RPBE at r2SCAN's lattice gives Be on Ga's site next to interstitial F in wurtzite GaN (space group P63mc) (charge 0, C1 symmetry) a fluorine–nitrogen bond distance in the defect center of 1.559 Å and a beryllium–fluorine bond distance in the defect center of 1.631 Å.